Computed values

ferroelectric LiNbO3 (R3c), (11-20) surface, 5.1 Å film by optB88-vdW => valence band maximum below the vacuum level 6.59 eV
orthorhombic MgZnO2 (Pmc2_1), (010) surface plane, 22.4 Å slab by PBEsol+D3(BJ) => valence band maximum below the vacuum level 5.04 eV
trigonal WSeTe (P-3m1), 2D form, 1L by LDA (remark: doubtful) => valence band maximum below the vacuum level 5.53 eV
Hg2ZnS2Se (P3m1), (11-20) surface, 6.2 Å film by LDA => valence band maximum below the vacuum level 5.92 eV
rhombohedral In2CTe (R3m), (11-20) surface plane, 3.9 Å slab by LDA => valence band maximum below the vacuum level 5.24 eV
CaZrBi2 (R-3m), (11-20) surface, 8.6 Å film by PBE => valence band maximum below the vacuum level 3.85 eV
trigonal Al2NP (P3m1), (11-20) surface plane, 3.5 Å slab by PBE => valence band maximum below the vacuum level 5.71 eV
trigonal Ge2SbInS5 (P3m1), 2D form, 1L by HSE06@PBE (remark: doubtful) => valence band maximum below the vacuum level 5.82 eV